{"compound": "cubic rhodium aluminide", "space_group": "Pm3̄m", "system": "random distribution of interstitial oxygen, 6.1 defects per 100 lattice sites", "method": "r2SCAN on PBEsol geometries", "density of states at the Fermi level [states/(eV atom)]": 0.23}
{"compound": "orthorhombic rhodium silicide", "space_group": "Pnma", "system": "isolated [001] nanowire with a diameter of 0.62 nm, made, 14 atoms per unit cell, composition Rh₇Si₇", "method": "RPBE on rescaled r2SCAN geometries", "density of states at the Fermi level [states/(eV atom)]": 0.217}
{"compound": "cubic rhodium metal", "space_group": "Fm3̄m", "system": "suspended (100)-oriented film, 1.14 nm in thickness,, 6 atomic layers thick, top surface covered by an ordered hydrogen overlayer at 6.9 atoms nm⁻²", "method": "RPBE on rescaled r2SCAN geometries", "density of states at the Fermi level (per atom of the conductor) [states/(eV atom)]": 1.43}
{"compound": "orthorhombic palladium monosilicide", "space_group": "Pnma", "system": "random distribution of silicon vacancies, defect-to-lattice-site ratio 6.2:100, corresponding to 12% of the silicon positions", "method": "r2SCAN on PBEsol geometries", "remark": "a cell changed shape, which a film might not allow", "density of states at the Fermi level [states/(eV atom)]": 0.25}
{"compound": "tetragonal tantalum phosphide", "space_group": "I4₁md", "system": "isolated [110] nanowire with a diameter of 0.77 nm, made, 14 atoms per unit cell, composition Ta₇P₇", "method": "DFT-r2SCAN", "remark": "partly reconstructed from the ideal cut", "density of states at the Fermi level [states/(eV atom)]": 0.483}
{"compound": "IrSi", "space_group": "Pnma", "system": "randomly placed interstitial O atoms, 6.0 per 100 lattice sites", "method": "DFT-PBEsol", "density of states at the Fermi level [states/(eV atom)]": 0.31}
{"compound": "cubic aluminum", "space_group": "Fm3̄m", "system": "suspended (110)-oriented film, 1.13 nm in thickness,, number of atomic layers N = 8", "method": "PBEsol on rescaled r2SCAN geometries", "density of states at the Fermi level [states/(eV atom)]": 0.448}
{"compound": "cubic nickel disilicide", "space_group": "Fm3̄m", "system": "random distribution of interstitial oxygen, 2.9 defects per 100 lattice sites", "method": "DFT-PBEsol", "density of states at the Fermi level [states/(eV atom)]": 0.29}